Computed values

compound; functional; remark; nearest-neighbour Hf–S distance in charge state +1 [Å]; q_Bader(Hf), charge state +1 [e]; nearest-neighbour Hf–S distance in charge state 0 [Å]; q_Bader(Hf), charge state 0 [e]; total magnetic moment (spin only) in charge state -1 [μB]; nearest-neighbour Hf–S distance in charge state -1 [Å]
substitutional Hf–S vacancy complex, with Hf at the Mo site, in freestanding monolayer 2H-MoS2; HSE06 hybrid DFT; such sites, shapes and spins missed their lab check; 2.44; 1.95; 2.44; 1.92; 1; 2.46